Compound, Space group, System, Functional, Remark, Formation energy [eV]
Mg3Zn4O7, R3m, "neutral missing Mg atom (site 2 of 3), relative to the pure elements, supercell of 42 atoms", GGA-PBE, -, 8.19
rock-salt HfC, Fm-3m, "neutral Hf vacancy, 32-atom cell, Hf-rich", SCAN, doubtful: it includes the strain energy of another functional's geometry, 9.41
Hf2Te3S3, -, "neutral missing Hf atom (7-fold site) in a sheet, supercell of 32 atoms at an in-plane biaxial strain of +1%, chemical potentials of the pure elements", MACE-MPA-0 (machine-learned potential), -, 4.29
ThCr2Si2, I4/mmm, "neutral Th interstitial, 25-atom cell, from the pure elements", GGA-PBEsol, -, 7.41
Na2Re2AsP, P4mm, "neutral missing Na atom (next to 1 As, 4 Na, 4 P and 4 Re), +3% biaxial (001) strain, 24-atom supercell, elemental reference states", optB88-vdW, doubtful: it includes the strain energy of another functional's geometry, 1.09
TiMo3S8, P-6m2, "neutral Mo-on-S antisite defect (site 2 of 4), relative to the pure elements, supercell of 36 atoms", rev-vdW-DF2, -, 3.75
B2 YCu, -, "neutral missing Y atom, Y-rich case, periodic cell with 32 atoms", PET-MAD-S 1.6 (machine-learned potential), -, 2.16
K2TaNbO6, Pm, "neutral O vacancy (site 3 of 5), 30-atom cell, from the pure elements", GGA-PBEsol, doubtful, 5.33